First-principles data

compound; space group; case; functional; remark; surface energy γ [J m⁻²]
Cs2 F6 Pb1; P-3m1, trigonal; (10-10) surface, 11.1 Å slab; PET-MAD-S 1.6 (machine-learned potential); -; 0.22
lithium sulphide (Li2S); P63/mmc, hexagonal; (11-20) surface, 5.8 Å slab; PET-OMat-S (machine-learned potential); -; 0.46
Ba1 Bi2 Li2 Sr1; P-3m1, trigonal; (11-20) surface, 4.9 Å slab; PET-OMat-S (machine-learned potential); -; 0.45
Al1 Hf4 Ni1; P4/mcc, tetragonal; (101) surface, 6.1 Å slab; r2SCAN; -; 1.97
HfGe; Fm-3m; (001) surface, 5.4 Å film; PET-MAD-S 1.6 (machine-learned potential); -; 1.03
Sr2PtSn6; P-3m1; (0001) surface, 18.0 Å film; LDA; doubtful: it includes the strain energy of another functional's geometry; 0.82
Ti1 V2; I4/mmm, tetragonal; (110) surface, 8.6 Å slab; HSE06; doubtful: it includes the strain energy of another functional's geometry; 2.40
Cd3 S1 Te2; Imm2, orthorhombic; (100) surface, 11.1 Å slab; LDA; doubtful: it includes the strain energy of another functional's geometry; 0.36
Mo4 Nb1 Ti1; Cmmm, orthorhombic; (100) surface, 8.9 Å slab; SG4; doubtful: it includes the strain energy of another functional's geometry; 2.93
Cd2 Mg1 Se4 Zn1; P3m1, trigonal; (11-20) surface, 6.3 Å slab; r2SCAN+D3(BJ); doubtful: it includes the strain energy of another functional's geometry; 0.50
C1 In1 Zr3; C2/m, monoclinic; (110) surface, 8.4 Å slab; PET-MAD-S 1.6 (machine-learned potential); -; 1.72
La1 Ru1 Sn3; I4mm, tetragonal; (100) surface, 4.7 Å slab; optPBE-vdW; doubtful: it includes the strain energy of another functional's geometry; 0.85
B8 aluminium phosphide; -; (11-20) surface, 8.9 Å slab; r2SCAN; -; 1.06
Ca1 Ga1 Zn3; I4mm, tetragonal; (100) surface, 4.2 Å slab; WC; doubtful: it includes the strain energy of another functional's geometry; 1.25
Ag1 Cu2 Ga1 Sc4; R-3m, rhombohedral; (10-10) surface, 4.0 Å slab; PET-MAD-S 1.6 (machine-learned potential); -; 1.47
Ge2 Ru2 Y1; I4/mmm, tetragonal; (100) surface, 8.4 Å slab; HSE06; doubtful: it includes the strain energy of another functional's geometry; 2.17
AuCuSi; F-43m; (110) surface, 8.1 Å film; r2SCAN; -; 0.92
Ag6 Pt7; R-3m, rhombohedral; (10-11) surface, 13.5 Å slab; HSE06; doubtful: it includes the strain energy of another functional's geometry; 1.29
C1 N5 Nb2 Ti4; C2/m, monoclinic; (100) surface, 4.5 Å slab; PET-OMAD-S (machine-learned potential); -; 2.73
Y2Ti2O5S2; I4/mmm; (101) surface, 7.4 Å film; PET-OMAD-S (machine-learned potential); -; 0.97
As2 Ba1 Ni1 V1; I-4m2, tetragonal; (100) surface, 5.9 Å slab; r2SCAN; doubtful; 1.18
Cr2 Mg2 O7; C2/m, monoclinic; (110) surface, 4.9 Å slab; r2SCAN; -; 0.81
Au1 Rh1 Zr1; I4mm, tetragonal; (110) surface, 12.1 Å slab; WC; doubtful: it includes the strain energy of another functional's geometry; 1.70
Ba4 In1 O1; I41/a, tetragonal; (001) surface, 13.5 Å slab; SevenNet-0 (machine-learned potential); -; 0.12